r²SCAN predicts that Cd5SSeTe3 [Cm] has a CBM effective mass of 0.10 mₑ. r²SCAN gives NaLiWO4 [R3] a CBM effective mass of 0.75 mₑ. AM05 predicts that Rb2KTa3O9 [P3m1] has a CBM effective mass of 0.44 mₑ. GGA-PBEsol predicts that InAl2P3 [Cc] has a CBM effective mass of 0.33 mₑ. r2SCAN+rVV10 gives an ultrathin sheet of GeI2 [P6_3mc] (4 layers) a CBM effective mass of 0.23 mₑ. GGA-PBEsol predicts that SrY2F8 [C2/m] has a CBM effective mass of 0.85 mₑ. AM05 gives InAl2As3 [Cc] a CBM effective mass of 0.08 mₑ. r²SCAN predicts that KTlS [P2_1/m] (remark: doubtful) has a CBM effective mass of 0.43 mₑ. GGA-PBEsol predicts that Na3Ba3AsSb2 [P-62m] has a CBM effective mass of 0.21 mₑ. PBEsol+D3(BJ) predicts that Br4ICl3 [Imm2] has a CBM effective mass of 1.37 mₑ. LAK gives Li2TaO3 [C2/m] a CBM effective mass of 1.80 mₑ. HISS predicts that RbKC2 [Pnma] has a CBM effective mass of 1.23 mₑ. rVV10 predicts that an ultrathin sheet of HfZr2TiS8 [Pm] (2 layers) has a CBM effective mass of 0.62 mₑ. GGA-PBEsol gives NaAgF2 [C2/m] a CBM effective mass of 0.93 mₑ. PBEsol+D3(BJ) predicts that Ge2PN3 [P2_1] has a CBM effective mass of 0.56 mₑ. DFT-LDA predicts that HgZn2S2Se [P3m1] has a CBM effective mass of 0.05 mₑ.